Calculated properties

Crystal, Symmetry, Case, Theory, Remark, Result
cation-codoped polar orthorhombic Hf0.5Zr0.5O2 containing La (12.5% of cation sites) and W (6.25% of cation sites), -, "zero external stress, random alloy modelled by one Hf13Zr13La4W2O64 SQS", HSE06 hybrid DFT, not checked against measurements, orientationally averaged ε_∞ 4.54
bare Ru(0001), -, "(cyclopentadienyl)tris(dimethylamido)hafnium adsorbed on a full inhibitor layer of hexafluoroacetylacetone (enol) (bound by Hhfac → C5HO2F6* + ½ H2; 2.5 per nm²), less one molecule per cell,, 1.57 nm² cell", transition-state theory on r2SCAN+rVV10, not checked against measurements; with estimated vibrations, Arrhenius activation energy for molecular desorption (250 °C) 2.66 eV; log10 of the desorption prefactor of the molecularly adsorbed species in s⁻¹ at 250 °C 23.9; decadic logarithm of the molecular desorption rate constant in s⁻¹ at 150 °C -7.8; decadic logarithm of the molecular desorption rate constant in s⁻¹ at 250 °C -1.7; decadic logarithm of the molecular desorption rate constant in s⁻¹ at 350 °C 2.4
rutile MgF2, P42/mnm, "interstitial O, in the growth that favours it most, with chemical potentials relative to the elements of -1.1 eV for O", r2SCAN with HSE06 band edges, a lower state may be missing; not checked against measurements, formation energy at the VBM for charge state +1 3.12 eV; formation energy at the VBM for charge state 0 4.74 eV; formation energy at the VBM for charge state -1 9.41 eV; ΔH_f (E_F = E_VBM + E_g/2) 4.68 eV
"Si(100)-(2×1) with 0.5 ML OH and 0.5 ML H (one of each on every dimer, OH all on one side of the row)", -, "band of the bend of OH bonded to Si (mixed with the motion of the slab's own bonds; 2 modes per cell) at the reacting site before the step O-H* + Hf(NEtMe)4 → O-Hf(NEtMe)3* + HNEtMe, in-plane cell area of 1.2 nm²", DFT (PBEsol), not checked against measurements, infrared intensity per cell for polarization perpendicular to the surface 27 km/mol
dissociation of SiHOCH(CH2N(CH3)2)(CH3)* into SiOCH(CH2N(CH3)2)(CH3)* and H* on Ni/Si-terminated NiSi(111), -, -, harmonic transition-state theory on RPBE//rev-vdW-DF2, the surface itself rearranges; the saddle has no imaginary mode on a rigid slab, "200 °C forward rate constant, log10(k/s⁻¹) 13.0; 300 °C forward rate constant, log10(k/s⁻¹) 13.1; 400 °C forward rate constant, log10(k/s⁻¹) 13.1"
α-quartz SiO2, P3221, "Mg on Si's site next to interstitial F, charge -2, spin 1/2, about C1 symmetry, nucleus: Si with 4 O at 1.59 to 1.62 Å, 3.25 Å from the atom with the most spin", DD-PBE0 on HSE06 geometries, -, site spin magnetisation (Voronoi-cell integration) -0.001 electrons
gaseous Co(CO)4, -, -, PBE0-D3(BJ), -, dipole moment (magnitude) 0.36 D; ε_HOMO -7.06 eV; theoretical energy gap between the HOMO and LUMO 3.74 eV; ZPE 84.7 kJ/mol; S°(298 K) 410 J/(mol K)
amorphous In-Ga-Zn oxide (In:Ga:Zn = 1:4:1), -, "Ga atom (bonded to 4 O; 3.26 Å from the defect) at interstitial H (charge -1; as H on metal; nearest metals In at 1.9 Å, In at 2.0 Å, Zn at 2.8 Å, In at 2.9 Å and Ga at 3.2 Å)", HSE06 on r2SCAN geometries, "such values missed their lab check; a learned potential made the glass; usually not the lowest form at this charge; the sign means little, as η is near 1", ⁷¹Ga C_Q -14.9 MHz
a-GaZnO (Ga:Zn = 2:1), -, "Ga atom (neighbours O at 1.87, 1.91 and 1.95 Å; nearest metal Ga at 3.17 Å; 1.51 Å from the defect) with the most spin in its sphere at an O vacancy (charge +1; the missing O was bonded to 2 Ga and 1 Zn; nearest metals Ga at 1.5 Å, Zn at 2.3 Å, Ga at 2.4 Å, Ga at 3.0 Å and Ga at 3.1 Å)", r2SCAN meta-GGA, not checked against measurements; a learned potential made the glass; this method's Ga and In couplings were 30 to 70% too small in two measured radicals; the isotropic part lacks core polarization; this form is never the stable one in HSE06, Fermi contact term of the ⁶⁹Ga nucleus 3135 MHz; smallest-magnitude ⁶⁹Ga A-tensor principal value 3065 MHz; principal ⁶⁹Ga HFCC (middle in magnitude) 3066 MHz; largest-magnitude principal value of the ⁶⁹Ga hyperfine tensor 3275 MHz
C vacancy near the interface of SiO2 on 4H-SiC(1-100), -, "in 4H-SiC, 5.6 Å from interface 1, site coordinated by 4 Si", r2SCAN meta-GGA, one site in one model; shallow levels aren't counted, stable charge state at the VBM of 4H-SiC 2 e; stable charge state at the CBM of 4H-SiC -4 e
Si0.5Ge0.5(100) (2×1) reconstruction with one Cl on each atom of the dimers, -, "etch step (*Ge)(*GeCl)(*Si)SiCl + HCl(g) → (*Ge)(*GeCl)SiCl2 + *SiH (HCl breaking the Si-Si back bond), surface area of 1.22 nm² per cell", rev-vdW-DF2//r2SCAN+rVV10, r2SCAN+rVV10 missed its lab check on barriers; one random arrangement of the alloy, "intrinsic activation energy (relative to the adsorbed reactant) 1.53 eV; apparent activation barrier relative to the separated reactants 1.39 eV; reverse activation energy 1.45 eV; effective activation energy E_a,eff (largest uphill climb from any state to a later one) 1.53 eV"
CoSi, P213, "free-standing 0.62 nm thick (110) film, 12 atomic layers, both faces Si-terminated and cut 0.58 Å above the next Co/Si layer, 300 K, current along [001], by projection on atomic spheres", r2SCAN meta-GGA, "magnetic here, unlike the bulk, perhaps spuriously; functionals differ widely on its moments", fraction of the ballistic conductance carried by layer 7 from the top (Si) 1.0 %; fraction of the ballistic conductance carried by layer 8 from the top (Co/Si) 8.8 %; fraction of the ballistic conductance carried by layer 9 from the top (Co) 11.9 %; fraction of the ballistic conductance carried by layer 10 from the top (Co) 7.0 %; fraction of the ballistic conductance carried by layer 11 from the top (Co/Si) 19.3 %; fraction of the ballistic conductance carried by layer 12 from the top (Si) 4.1 %
reaction ClNO2(g) + e⁻ → NO2⁺(g) + Cl(g) + 2e⁻, -, -, ωB97M-V//ωB97X-D3(BJ), not checked against measurements, thermodynamic threshold (T = 0 K) 11.11 eV
Co at the coincidence interface of Ru(0001) with Si-terminated 3C-SiC(111), -, "one solute atom per 0.76 nm², matched at 4:3 surface cells, rotated by 30°, SiC strained by 1.4% and 1.4%", RPBE, "not checked against measurements; an idealized interface, with no sites tried inside the SiC", "impurity segregation energy from substitutional solution in bulk ruthenium, energetically most favourable site (negative if bound) -0.26 eV"
perovskite SrTiO3 with 1 La for Sr and 1 Al for Ti in 4 formula units, -, "lowest arrangement found, (001) film at 0% biaxial strain, space group P1, pseudocubic axes a ≤ b, single domain at 0 K and fixed strain", DFT-LDA, "the same calculation in r2SCAN+rVV10 missed its lab check; for one orientation of the dopants; the cell is polar, so this may be a frozen ferroelectric's response; omits the quantum motion that keeps real SrTiO3 non-polar", ΔD/(ε_0 ΔE) normal to the film between E = ±1 MV/cm 53.8; out-of-plane induced polarization at 1 MV/cm (stiffer sense) 4.61 μC/cm²; dielectric energy storage density under 1 MV/cm perpendicular to the film for the stiffer field sign 2.28 J/cm³
InSb (indium monoantimonide), -, "point defect Cu(i), under the most favourable growth conditions for the dopant, Δμ_Cu = 0 eV relative to the elemental phase", r2SCAN+rVV10 with HSE06 band edges + a hydrogenic model with r2SCAN's band mass, an unsure finite-size correction; a lower state may be missing; not checked against measurements, formation energy at the VBM for charge state 0 1.17 eV
gaseous MoHF4, -, name: tetrafluorohydridomolybdenum, CCSD(T)//ωB97X-D3(BJ), not checked against measurements, electron affinity at the fixed neutral geometry 2.12 eV; EA (adiabatic) 3.23 eV; negative-ion vertical detachment energy 3.81 eV
surface reaction Rh(C2H5)F5_ads → RhF5_ads + C2H5_ads over Rh(111), -, -, rev-vdW-DF2, this method missed its lab check; a much lower path may exist, energy barrier for the surface reaction from the adsorbed initial state 1.35 eV
Os (osmium), #194, "free-standing [10-10] nanowire (d = 1.16 nm), 36 atoms/cell", r2SCAN meta-GGA, "magnetic here, unlike the bulk, perhaps spuriously; functionals differ widely on its moments", density of states at the Fermi level 0.712 states/(eV atom)
gas-phase reaction Si(NMe2)3(OEt) → Si(NMe2)3(OH) + C2H4, -, -, transition-state theory on ωB97M(2)//PBE0-D3(BJ), not checked against measurements, "log10 of the first-order rate coefficient at the high-pressure limit, in s⁻¹, at 200 °C -16.4; log10 of the first-order rate coefficient at the high-pressure limit, in s⁻¹, at 300 °C -11.1; log10 of the first-order rate coefficient at the high-pressure limit, in s⁻¹, at 400 °C -7.4"
gaseous Te(vinyl)⁻, -, "singlet, anion of: vinyltellurium", ωB97X-D3(BJ), -, Te Hirshfeld charge -0.65 e; sum of Hirshfeld atomic charges over the vinyl group -0.35 e
IrO2 (iridium(IV) oxide), #136, "copper diffusion via vacancies, substituting for Ir, as a complex with a vacant Ir site", HSE06 on r2SCAN geometries, not checked against measurements; a structure wasn't relaxed in its final electronic state; a hybrid on so coarse a k-mesh is unreliable in a metal; activation energies built on it missed their lab check, energy barrier for migration parallel to [001] 4.94 eV
polar orthorhombic (Pca21) HfO2 with Ti on 6.25% of the cation sites, -, "stress-free, one quasi-random Hf30Ti2O64 cell, uniform polarization reversal through the tetragonal structure", r2SCAN meta-GGA, not checked against measurements, "polarization switching barrier 73.4 meV per formula unit; end-point energy difference of the switching path (final minus initial) at fixed dopant arrangement 2.1 meV per formula unit; c-axis spontaneous polarization, half the polarization change on switching 51.5 μC/cm²"
"polar orthorhombic (space group No. 29) HfO2 with Ce on 6.25% of cation sites, the dopants arranged to fill adjacent cation planes normal to c in turn", -, "unstressed Hf30Ce2O64 supercell, single-domain, long axis labelled 1, positive 3 along the polarization relative to the fluorite parent phase", DFT (PBEsol), not checked against measurements, e33 -1.45 C/m2; e31 -1.53 C/m2; e32 -1.46 C/m2; e15 -0.19 C/m2; e24 0.68 C/m2